| crystal | system | functional | dNN(W–O) at q = -2 [Å] | tungsten displacement from the lattice site in the -2 charge state [Å] |
|---|---|---|---|---|
| bixbyite Sc2O3 | W at the Sc position (WSc), Wyckoff 8a site, 6-fold coordinated by O, mean neighbour distance 2.12 Å | r²SCAN | 2.13 | 0.40 |